GW (G₀W₀@LDA) run on NaCl-type TlBr, uniaxial [001] strain of -1.2% finished: calculated VBM–CBM gap = 3.09 eV; vs measured: unstrained TlBr (CsCl type, Pm-3m): band gap 2.68 eV (indirect)
PBE+U run on Ag4VAl3O8 (R-3m) finished: total magnetic moment per atom = 0.12 μ_B/atom
PBE0@PBE run on Cs2TeI6 (Fm-3m), +2% uniaxial strain along [111], other dimensions held finished: calculated VBM–CBM gap = 2.48 eV; vs measured: unstrained Cs2TeI6 (Fm-3m): band gap 1.5 eV (indirect)
LAK run on rhombohedral ScBi2GaO6 (R3, rhombohedral), in the ScBi2AlO6 lattice (remark: doubtful) finished: harmonic mean of the directional hole effective masses = 3.882 m₀
SCAN run on trigonal HfTaAlC (P-3m1, trigonal), uniaxial [0001] strain of +2.4% finished: mean density of states in a window of roughly ±0.2 eV centred on E_F = 0.318 states/eV per atom
DFT-PBEsol run on monoclinic Pb3PSb (P2, monoclinic), ordered P2 structure finished: volume per atom = 33.9 A^3/atom
MACE-MPA-0 (machine-learned potential) run on H2FeO2, ultrathin sheet, biaxial in-plane strain ε = +0.5% finished: energy relative to the unstrained structure = 0.226 meV/atom, mean normal membrane stress (tension positive) = 0.376 N/m
DFT (LDA) run on trigonal Ga5AlP6 (P3m1, trigonal), under uniaxial strain of +1% in the [1-100] direction, other dimensions fixed finished: harmonic mean of the directional hole effective masses = 0.241 m₀
DFT-PBEsol run on rhombohedral LiAgTaNbO6 (R3, rhombohedral) (remark: doubtful) finished: harmonic mean of the directional hole effective masses = 1.909 m₀
DFT-PBEsol run on epsilon-Cu3Sn (Pmmn, orthorhombic), uniaxial [001] strain of -3% finished: mean density of states in a window of roughly ±0.2 eV centred on E_F = 0.254 states/eV per atom, energy relative to the unstrained structure = 3.663 meV/atom, longitudinal stress in uniaxial tension (+) or compression (−) = -2.356 GPa
optB88-vdW run on Ru2Rh (C2/c) finished: mean density of states in a window of roughly ±0.2 eV centred on E_F = 0.945 states/eV per atom
DFT (LDA) run on trigonal CSi3 (P3m1, trigonal), +3.6% shear deformation between [0001] and [1-100] finished: mean density of states in a window of roughly ±0.2 eV centred on E_F = 0.227 states/eV per atom, average electron speed at the Fermi level = 5.505 10⁵ m/s, energy relative to the unstrained structure = 3.982 meV/atom, shearing stress (τ) = 2.509 GPa